DFT results

- amorphous InGaZnO₄ quenched at 270 K/ps, O atom (bonded to 2 In, 1 Ga and 1 Zn; 3.27 Å from the defect) at interstitial H (charge -1; as H on metal; nearest metals Ga at 1.6 Å, Zn at 2.3 Å, Zn at 2.5 Å, In at 3.1 Å and Ga at 3.1 Å): r2SCAN meta-GGA (remark: such values missed their lab check; a learned potential made the glass; usually not the lowest form at this charge; the sign means little, as η is near 1) ¹⁷O quadrupolar coupling constant C_Q 2.42 MHz, ηQ 0.92